Computed values

| crystal | space group | system | method | remark | result |
|---|---|---|---|---|---|
| SrRu$_2$Ge$_2$ | I4/mmm | r2SCAN structure | r²SCAN | - | product of bulk resistivity and electron mean free path for current along a, with constant mean free path 25.0 ×10⁻¹⁶ Ω m²; c-axis ρ₀λ figure of merit in the constant-mean-free-path approximation 28.0 ×10⁻¹⁶ Ω m²; ρλ product (constant mean free path, from the direction-averaged conductivity) 25.9 ×10⁻¹⁶ Ω m² |
| rock-salt titanium carbide | - | - | RPBE | not checked against measurements | ρ₀λ figure of merit in the constant-mean-free-path approximation 23.5 ×10⁻¹⁶ Ω m² |
| TiBe12 | I4/mmm | r2SCAN structure | GGA-PBEsol | - | product of bulk resistivity and electron mean free path for current along a, with constant mean free path 16.7 ×10⁻¹⁶ Ω m²; c-axis ρ₀λ figure of merit in the constant-mean-free-path approximation 7.94 ×10⁻¹⁶ Ω m²; ρλ product (constant mean free path, from the direction-averaged conductivity) 12.2 ×10⁻¹⁶ Ω m² |
| CaCu$_5$ | P6/mmm | - | r2SCAN+SOC | not checked against measurements | product of bulk resistivity and electron mean free path for current along a, with constant mean free path 12.5 ×10⁻¹⁶ Ω m²; c-axis ρ₀λ figure of merit in the constant-mean-free-path approximation 6.70 ×10⁻¹⁶ Ω m²; product of bulk resistivity and electron mean free path, averaged over current directions, with constant mean free path 9.70 ×10⁻¹⁶ Ω m² |
| Hf$_5$Sn$_3$ | P6$_3$/mcm | r2SCAN structure | GGA-PBEsol | - | product of bulk resistivity and electron mean free path for current along a, with constant mean free path 35.1 ×10⁻¹⁶ Ω m²; c-axis ρ₀λ figure of merit in the constant-mean-free-path approximation 17.5 ×10⁻¹⁶ Ω m²; ρλ product (constant mean free path, from the direction-averaged conductivity) 26.3 ×10⁻¹⁶ Ω m² |
| Nb$_7$B$_6$C$_3$ | Cmmm | r2SCAN structure, axes a < c < b | r2SCAN+SOC | - | product of bulk resistivity and electron mean free path for current along a, with constant mean free path 19.6 ×10⁻¹⁶ Ω m²; ρ₀λ product along b (constant mean free path approximation) 50.9 ×10⁻¹⁶ Ω m²; c-axis ρ₀λ figure of merit in the constant-mean-free-path approximation 20.6 ×10⁻¹⁶ Ω m²; ρλ product (constant mean free path, from the direction-averaged conductivity) 25.2 ×10⁻¹⁶ Ω m² |
| TaRuB | Pmma | r2SCAN structure, axes b < c < a | HSE06 | - | product of bulk resistivity and electron mean free path for current along a, with constant mean free path 28.0 ×10⁻¹⁶ Ω m²; ρ₀λ product along b (constant mean free path approximation) 7.12 ×10⁻¹⁶ Ω m²; c-axis ρ₀λ figure of merit in the constant-mean-free-path approximation 82.3 ×10⁻¹⁶ Ω m²; ρλ product (constant mean free path, from the direction-averaged conductivity) 15.9 ×10⁻¹⁶ Ω m² |
| LaPd | Cmcm | r2SCAN structure, axes a < c < b | HSE06 | - | product of bulk resistivity and electron mean free path for current along a, with constant mean free path 13.6 ×10⁻¹⁶ Ω m²; ρ₀λ product along b (constant mean free path approximation) 17.9 ×10⁻¹⁶ Ω m²; c-axis ρ₀λ figure of merit in the constant-mean-free-path approximation 9.67 ×10⁻¹⁶ Ω m²; ρλ product (constant mean free path, from the direction-averaged conductivity) 12.9 ×10⁻¹⁶ Ω m² |
| B1 zirconium nitride | - | - | HSE06 | not checked against measurements | ρ₀λ figure of merit in the constant-mean-free-path approximation 6.73 ×10⁻¹⁶ Ω m² |
| Sr$_2$Rh | Fm$\bar{3}$m | r2SCAN structure | LAK | the lattice has imaginary phonons at 295 K in one or more functionals | ρ₀λ figure of merit in the constant-mean-free-path approximation 16.7 ×10⁻¹⁶ Ω m² |
| HfCuGe2 | P4/nmm | r2SCAN structure | LAK | - | product of bulk resistivity and electron mean free path for current along a, with constant mean free path 11.9 ×10⁻¹⁶ Ω m²; c-axis ρ₀λ figure of merit in the constant-mean-free-path approximation 20.3 ×10⁻¹⁶ Ω m²; ρλ product (constant mean free path, from the direction-averaged conductivity) 13.8 ×10⁻¹⁶ Ω m² |
| MoNiP$_2$ | P6$_3$/mmc | r2SCAN structure | r2SCAN+SOC | - | product of bulk resistivity and electron mean free path for current along a, with constant mean free path 21.2 ×10⁻¹⁶ Ω m²; c-axis ρ₀λ figure of merit in the constant-mean-free-path approximation 20.7 ×10⁻¹⁶ Ω m²; ρλ product (constant mean free path, from the direction-averaged conductivity) 21.0 ×10⁻¹⁶ Ω m² |
| BaPdSi$_3$ | I4mm | r2SCAN structure | HSE06 | - | product of bulk resistivity and electron mean free path for current along a, with constant mean free path 12.9 ×10⁻¹⁶ Ω m²; c-axis ρ₀λ figure of merit in the constant-mean-free-path approximation 25.0 ×10⁻¹⁶ Ω m²; ρλ product (constant mean free path, from the direction-averaged conductivity) 15.4 ×10⁻¹⁶ Ω m² |
| LiLaSn2 | Cmcm | r2SCAN structure, axes c < a < b | LAK | - | product of bulk resistivity and electron mean free path for current along a, with constant mean free path 24.3 ×10⁻¹⁶ Ω m²; ρ₀λ product along b (constant mean free path approximation) 74.9 ×10⁻¹⁶ Ω m²; c-axis ρ₀λ figure of merit in the constant-mean-free-path approximation 26.2 ×10⁻¹⁶ Ω m²; ρλ product (constant mean free path, from the direction-averaged conductivity) 32.4 ×10⁻¹⁶ Ω m² |
| Ti$_5$CuSb$_3$ | P6$_3$/mcm | r2SCAN structure | LAK | - | product of bulk resistivity and electron mean free path for current along a, with constant mean free path 32.4 ×10⁻¹⁶ Ω m²; c-axis ρ₀λ figure of merit in the constant-mean-free-path approximation 14.6 ×10⁻¹⁶ Ω m²; ρλ product (constant mean free path, from the direction-averaged conductivity) 23.0 ×10⁻¹⁶ Ω m² |
| Hf$_2$GaSb$_3$ | P$\bar{4}$m2 | r2SCAN structure | HSE06 | - | product of bulk resistivity and electron mean free path for current along a, with constant mean free path 15.3 ×10⁻¹⁶ Ω m²; c-axis ρ₀λ figure of merit in the constant-mean-free-path approximation 77.9 ×10⁻¹⁶ Ω m²; ρλ product (constant mean free path, from the direction-averaged conductivity) 20.9 ×10⁻¹⁶ Ω m² |
| Al$_6$Re | Cmcm | r2SCAN structure, axes b < a < c | GGA-PBEsol | - | product of bulk resistivity and electron mean free path for current along a, with constant mean free path 51.5 ×10⁻¹⁶ Ω m²; ρ₀λ product along b (constant mean free path approximation) 25.9 ×10⁻¹⁶ Ω m²; c-axis ρ₀λ figure of merit in the constant-mean-free-path approximation 21.8 ×10⁻¹⁶ Ω m²; ρλ product (constant mean free path, from the direction-averaged conductivity) 28.9 ×10⁻¹⁶ Ω m² |
| La2Ni5B4 | C2/m | r2SCAN structure, axes b < c < a | HSE06 | - | ρλ product (constant mean free path, from the direction-averaged conductivity) 26.2 ×10⁻¹⁶ Ω m² |
| ordered Na$_{0.5}$Li$_{2.5}$Sn$_2$ | R3m | r2SCAN structure | r2SCAN+SOC | - | product of bulk resistivity and electron mean free path for current along a, with constant mean free path 35.7 ×10⁻¹⁶ Ω m²; c-axis ρ₀λ figure of merit in the constant-mean-free-path approximation 37.8 ×10⁻¹⁶ Ω m²; ρλ product (constant mean free path, from the direction-averaged conductivity) 36.4 ×10⁻¹⁶ Ω m² |
| LaRuSi$_2$ | P2$_1$/m | r2SCAN structure, axes b < a < c | r2SCAN+SOC | - | ρλ product (constant mean free path, from the direction-averaged conductivity) 21.0 ×10⁻¹⁶ Ω m² |
| full-Heusler LuPd$_2$Sn | - | r2SCAN structure | HSE06 | - | ρ₀λ figure of merit in the constant-mean-free-path approximation 13.7 ×10⁻¹⁶ Ω m² |
| L12 Pt$_3$Ag | - | r2SCAN structure | HSE06 | - | ρ₀λ figure of merit in the constant-mean-free-path approximation 7.24 ×10⁻¹⁶ Ω m² |
| Ca$_2$Cu | Pnma | r2SCAN structure, axes b < a < c | r²SCAN | without dispersion, so weakly bound layers or chains may lie too far apart | product of bulk resistivity and electron mean free path for current along a, with constant mean free path 22.1 ×10⁻¹⁶ Ω m²; ρ₀λ product along b (constant mean free path approximation) 17.5 ×10⁻¹⁶ Ω m²; c-axis ρ₀λ figure of merit in the constant-mean-free-path approximation 20.2 ×10⁻¹⁶ Ω m²; ρλ product (constant mean free path, from the direction-averaged conductivity) 19.8 ×10⁻¹⁶ Ω m² |
| SrPtGe3 | I4mm | r2SCAN structure | GGA-PBEsol | - | product of bulk resistivity and electron mean free path for current along a, with constant mean free path 16.3 ×10⁻¹⁶ Ω m²; c-axis ρ₀λ figure of merit in the constant-mean-free-path approximation 20.8 ×10⁻¹⁶ Ω m²; ρλ product (constant mean free path, from the direction-averaged conductivity) 17.6 ×10⁻¹⁶ Ω m² |
| Pt2Mo-type VNi2 | Immm | - | r²SCAN | not checked against measurements | product of bulk resistivity and electron mean free path for current along a, with constant mean free path 4.22 ×10⁻¹⁶ Ω m²; ρ₀λ product along b (constant mean free path approximation) 6.58 ×10⁻¹⁶ Ω m²; c-axis ρ₀λ figure of merit in the constant-mean-free-path approximation 19.7 ×10⁻¹⁶ Ω m²; product of bulk resistivity and electron mean free path, averaged over current directions, with constant mean free path 6.82 ×10⁻¹⁶ Ω m² |
| Cu$_2$HfIn | Fm$\bar{3}$m | - | GGA-PBEsol | not checked against measurements | ρ₀λ figure of merit in the constant-mean-free-path approximation 12.3 ×10⁻¹⁶ Ω m² |
| A15 Zr$_3$Au | - | r2SCAN structure | r²SCAN | - | ρ₀λ figure of merit in the constant-mean-free-path approximation 13.7 ×10⁻¹⁶ Ω m² |
| Li$_2$BaSi | Pmmn | r2SCAN structure, axes a < c < b | LAK | its Fermi surface is small, so slight doping could change this greatly | product of bulk resistivity and electron mean free path for current along a, with constant mean free path 362 ×10⁻¹⁶ Ω m²; ρ₀λ product along b (constant mean free path approximation) 787 ×10⁻¹⁶ Ω m²; c-axis ρ₀λ figure of merit in the constant-mean-free-path approximation 637 ×10⁻¹⁶ Ω m²; ρλ product (constant mean free path, from the direction-averaged conductivity) 536 ×10⁻¹⁶ Ω m² |
| PtPb$_4$ | P4/nbm | r2SCAN structure | r2SCAN+SOC | - | product of bulk resistivity and electron mean free path for current along a, with constant mean free path 22.8 ×10⁻¹⁶ Ω m²; c-axis ρ₀λ figure of merit in the constant-mean-free-path approximation 18.1 ×10⁻¹⁶ Ω m²; ρλ product (constant mean free path, from the direction-averaged conductivity) 21.0 ×10⁻¹⁶ Ω m² |
| FeSi-type rhodium silicide | - | - | TASK | not checked against measurements | ρ₀λ figure of merit in the constant-mean-free-path approximation 76.9 ×10⁻¹⁶ Ω m² |
| LaPd$_2$Si$_2$ | I4/mmm | - | HSE06 | not checked against measurements | product of bulk resistivity and electron mean free path for current along a, with constant mean free path 15.6 ×10⁻¹⁶ Ω m²; c-axis ρ₀λ figure of merit in the constant-mean-free-path approximation 8.55 ×10⁻¹⁶ Ω m²; product of bulk resistivity and electron mean free path, averaged over current directions, with constant mean free path 12.3 ×10⁻¹⁶ Ω m² |
| V3CP | Cmcm | r2SCAN structure, axes a < c < b | HSE06 | - | product of bulk resistivity and electron mean free path for current along a, with constant mean free path 11.3 ×10⁻¹⁶ Ω m²; ρ₀λ product along b (constant mean free path approximation) 25.1 ×10⁻¹⁶ Ω m²; c-axis ρ₀λ figure of merit in the constant-mean-free-path approximation 8.86 ×10⁻¹⁶ Ω m²; ρλ product (constant mean free path, from the direction-averaged conductivity) 12.5 ×10⁻¹⁶ Ω m² |